With DFT-PBEsol, we obtain for the band of the bend of SiH bonded to three Si (2 modes per cell) at the reacting site after the step N-H* + SiMe3(NMe2) → N-SiMe3* + HNMe2 on 2×1-reconstructed (100) face of silicon with each row consisting of identically oriented NH2–Si–Si–H dimers (in-plane cell area of 1.2 nm²) (remark: not checked against measurements; the product may have lower forms) an infrared intensity (per cell, field normal to the surface) of 0.5 km/mol.
With DFT-PBEsol, we obtain for the band of the rock of CH3 bonded to C (the lower in wavenumber of 2 such; 2 modes per cell) at the reacting site after the step O-H* + Hf(MeCp)2Me(OMe) → O-Hf(MeCp)2(OMe)* + CH4 on α-cristobalite SiO2(101) with 4.9 single silanols per nm² (1.6 nm² cell) (remark: not checked against measurements; the product may have lower forms) an infrared intensity (per cell, field normal to the surface) of 0.4 km/mol.